First-principles data

According to DFT (PBE), TiMoCo4 in F-43m has a net spin moment of 0.2 μ_B/atom.